First-principles data

r2SCAN gives FeGeP6 [C2/m, monoclinic] (remark: metallic, and in good metals electrons carry most of the heat) a bulk over shear modulus of 1.29, a longitudinal sound speed of 7.64 km/s, a transverse sound speed of 4.72 km/s, a mean sound speed of 5.20 km/s, a Debye temperature of 614 K and a minimum lattice thermal conductivity of 1.5 W/(m K).